Simulation summary

1. gas-phase dissociative ionization e⁻ + SiBr(NMe2)3 → SiBr(NMe2)2 + NMe2⁺ (rearranged) + 2 e⁻: r2SCAN-D4//ωB97X-D3(BJ) (remark: not checked against measurements) thermodynamic threshold energy at 0 K 9.75 eV
2. an extra Mo atom in amorphous Na2Si2O5, charge +2, Fermi level at mid-gap, mean over cells' lowest sites: DD-PBE0 on r2SCAN geometries (remark: not checked against measurements; a learned potential made the glass) solution energy (atomic Mo reference) -4.51 eV
3. O vacancy with added 2 F near the interface of nitrided SiO2 on the polar faces of 4H-SiC, 0.9 Å into the amorphous SiO2 from interface 1, the Si face, (0001), of 4H-SiC against nitrided SiO2: r2SCAN (remark: one site in one model; not checked against measurements) reaction energy ΔE for passivation with F2 molecules as the atom reservoir (ΔE < 0 if exothermic, E_F at midgap in 4H-SiC) -9.61 eV, passivation reaction energy (negative if exothermic) from 2 HF, releasing H2 (Fermi level at mid-gap of 4H-SiC) -3.98 eV
4. polar orthorhombic (Pca21) ZrO2 with N on 1.56% of the anion sites and Cl on 1.56% of the anion sites, stress-free, Zr32O62NCl cell, single domain, axis 1 the long one and 3 along the polarization as counted from fluorite: r2SCAN+rVV10 clamped-ion piezoelectric coefficient e33 0.64 C m⁻², e33, ionic part -2.27 C m⁻², clamped-ion C33 415 GPa
5. SiC (P63mc, hexagonal), C-site B at an a-type TED, 4H polytype, Burgers vector 1/3⟨11-20⟩, line along [0001], glide plane (1-100), lowest core structure found, one defect per 10.1 Å of line: HSE06 on r2SCAN geometries (remark: not checked against measurements) 0/-1 charge-state transition energy at the dislocation core, referenced to the bulk valence band edge 1.68 eV
6. bare Mo(110), band of the antisymmetric C-H stretch of CH3 bonded to Si (2 modes per cell) at the reacting site before the step Cl* + SiMe3* → SiMe3Cl (earlier: SiMe3Cl dissociates at its bond to Cl), 1.1 nm² cell: rev-vdW-DF2 average bond length for the stretching mode 1.102 Å
7. bare monoclinic ZrO2(-111), F atom (bonded to B) of intact adsorbed BF3, coverage 0.75 per nm²: PBEsol ΔSCF on r2SCAN+rVV10 geometries (remark: its lab check passed, but had no case like this) F 1s binding energy (referenced to the vacuum level of the adsorbate-free surface, calibrated to one measured line) 691.05 eV
8. diamond(111) with one C–H bond at each surface C atom, band of the antisymmetric Hf-N stretch of N bonded to two C and Hf (mixed with the torsion of CH3 bonded to N; skeletal bend at N bonded to two C and Hf; 2 modes per cell) at the reacting site after the step C-H* + Hf(NMe2)4 → C-Hf(NMe2)3* + HNMe2, 0.9 nm² cell: rev-vdW-DF2 (remark: the product may have lower forms) average bond length for the stretching mode 2.047 Å